Calculated properties

Formula; System; Functional; Remark; Result
amorphous SiO2 surface carrying 4.1 × 10¹⁴ OH/cm²; "band of the bend of OH bonded to Si (mixed with the Si-O stretch of OH bonded to Si; the lower in wavenumber of 2 such; one mode per cell) at the reacting site after the step O-H* + SiMe3(NMe2) → O-SiMe2(NMe2)* + CH4, cell area 1.5 nm²"; PBEsol; "such values missed their lab check in r2SCAN+rVV10; one small patch, and a learned potential made the glass; the product may have lower forms"; harmonic vibrational wavenumber ν̃ 1087 cm⁻¹
amorphous In-Ga-O with In:Ga = 1:5; "O atom (bonded to 3 Ga; 3.65 Å from the defect) at an O vacancy holding one H (charge -1; as H on metal; the missing O was bonded to 3 Ga; nearest metals Ga at 1.8 Å, Ga at 1.8 Å, Ga at 2.0 Å, Ga at 3.3 Å and Ga at 3.6 Å)"; r²SCAN; "not checked against measurements; a learned potential made the glass; metals trap two of the electrons, and in HSE06 such forms are almost never as stable as charge +1; without the cell's charged background, about 0.2 eV higher per unit of positive charge; with the core hole its sign may differ"; "initial-state chemical shift of the O 1s binding energy from its mean in the defect-free film 0.24 eV; O 1s BE shift (initial state only, same atom, defective minus pristine) 0.06 eV"